DFT results

compound	space group	system	lab value	method	result
Pd6SiGe2	P3	+1.6% biaxial strain in the (0001) plane	-	PBE	volume 15.2 Å³ per atom
ordered Sn<sub>0.5</sub>Ge<sub>0.5</sub>O<sub>2</sub>	-	2D sheet, +1.6% uniaxial strain along the shortest lattice vector	-	HSE06	theoretical smallest direct gap 4.758 eV
lanthanum silver oxysulfide (LaAgOS)	P3m1	pressurized to 1 GPa	LaAgOS (P4/nmm) at ambient pressure: density 6.3 g/cm³ (directly measured, not from X-ray cell, measured density)	PBEsol	lattice constant a 4.121 Å; lattice constant c 5.755 Å; density 5.784 g/cm³; mean distance to the nearest neighbour 2.386 Å; shortest distance from Ag to its first shell of neighbours 2.392 Å; longest distance from Ag to its first shell of neighbours 2.646 Å
RhCo3	Cmmm	+1.6% biaxial strain in the (010) plane, other dimensions held	-	revPBE	density of states within about 0.2 eV of the Fermi level 1.311 states/eV per atom; spin polarisation near the Fermi level -62.50 %; largest spin moment on one atom 1.856 μB